hexagonal Rb3Bi was studied in optB86b-vdW, where its mass density equals 3.86 g/cm3, its decomposition energy (negative if stable) equals -79 meV/atom and its D(EF) equals 0.05 per eV per atom. Experimentally, Rb3Bi (cubic, Fm-3m) has a density of 4.27 g/cm³ (X-ray density).